Computed values

Formula & Symmetry & System & Functional & Result \\
\hline
Au2GeSc & Cmcm, orthorhombic & - & r²SCAN & magnitude of the Au quadrupole coupling constant 127 MHz; highest-frequency Au NQR line 69.3 MHz \\
BF5Pd & P4/n, tetragonal & at 300 K & r²SCAN & lattice thermal conductivity κ_L of an individual 100 nm crystallite along the a axis 2.3 W/(m·K); b-axis lattice thermal conductivity of a single 100 nm grain 2.3 W/(m·K); κ_L along c in a single 100 nm grain 3.7 W/(m·K) \\